Simulation summary

r2SCAN run on cubic H₆LiRhSr [F4̄3m, no. 216] finished: electron density of states mass = 1.1 m_e, effective density of conduction states at 300 K = 2.9e+19 per cm³, distance to the next conduction band = 3.09 eV, hole mass = 27 m_e, distance to the next valence band = 0.00 eV
r2SCAN run on BeV2O6 [C2/c] finished: mean Bader basin volume (Be) = 1.4 Å³, mean Bader basin volume (V) = 7.8 Å³, mean Bader basin volume (O) = 19.4 Å³
r2SCAN run on RuAlSi [P-1] finished: colour CIELAB (L*) = 73, colour CIELAB (a*) = 0.00, colour CIELAB (b*) = -2, colour CIELAB (C*) = 2
r²SCAN+rVV10 run on PdV2Te4 [I41/amd] finished: volume = 24.2 Å³/atom